Task: estimate the G0W0 from r2SCAN result for TiBi2O5 (space group Cmc21) (start: r²SCAN, carriers: electrons).
Answer: minimum eigenvalue of the G0W0 electron effective mass tensor 0.36 m₀, G0W0 electron effective mass along the heaviest direction 0.44 m₀, assured electron DOS mass mde from one-shot GW 0.37 m₀, n-type Fermi surface complexity factor Nv*K* from G0W0 0.9 and assured n-type complexity factor calculated with G0W0 0.9

Q: What does r2SCAN give for the (10-11) surface of Y2Tc3Ru (space group P63/mmc)?
A: The surface energy σ is 2.08 J/m^2.